Calculated properties

InGaPAs (Pmm2, no. 25), +0.75% biaxial strain in the (001) plane
functional: HSE
theoretical VBM–CBM gap: 0.86 eV